Simulation summary

- copper aluminum telluride [P$\bar{4}$m2, no. 115]: a fit to the RPA's screening (on r²SCAN's bands) range-separation parameter 1.18 Å⁻¹